First-principles data

* Ta2Ge (I4/mmm): PET-OMat-S (machine-learned potential) energy of formation -0.13 eV per atom